Simulation summary

Eu2PtNi6P4 (space group Pmn21) was studied in PBE+U, where its largest atomic spin magnetic moment equals 6.670 μB. Within r2SCAN+rVV10, TiVI6 (space group P-31m) is found to have a largest atomic spin magnetic moment of 2.350 μB. NaTi₆Cr₂O₁₃ (space group No. 148) was studied in PBE+U, where its largest atomic spin magnetic moment equals 2.890 μB. SrScCrO₄ (space group No. 62) was studied in r2SCAN, where its largest atomic spin magnetic moment equals 2.740 μB. Within r2SCAN, Ba₃Re₂MnO₉ (space group No. 194) is found to have a largest atomic spin magnetic moment of 4.440 μB. LiMnTiO₄ (space group No. 15) was studied in r2SCAN, where its largest atomic spin magnetic moment equals 3.690 μB. Within PBEsol, MnFePtCo (space group No. 47) is found to have a largest atomic spin magnetic moment of 2.710 μB. Li4RuIrO6 (space group C2) was studied in HSE06, where its largest atomic spin magnetic moment equals 2.003 μB. Ba2InVO6 (space group P-3m1) was studied in PBE+U, where its largest atomic spin magnetic moment equals 0.000 μB. Within LDA, a sheet of CrCl3 is found to have a largest atomic spin magnetic moment of 2.675 μB. Within PBE, CrTaNbC₃ (space group No. 38) (spin-polarized, FM) is found to have a largest atomic spin magnetic moment of 2.352 μB. Gd₄CoPb₈ (space group No. 25) was studied in PBE+U, where its largest atomic spin magnetic moment equals 6.960 μB. Within r2SCAN, AgCdVF₆ (space group No. 163) is found to have a largest atomic spin magnetic moment of 1.850 μB. Within PBE+U, CsTi₃VO₉ (space group No. 31) is found to have a largest atomic spin magnetic moment of 0.000 μB. Co₆OF₁₁ (space group No. 38) was studied in r2SCAN, where its largest atomic spin magnetic moment equals 2.960 μB. Within rSCAN, Co₂Ag₂AlAs (space group No. 156) (remark: doubtful) is found to have a largest atomic spin magnetic moment of 1.412 μB.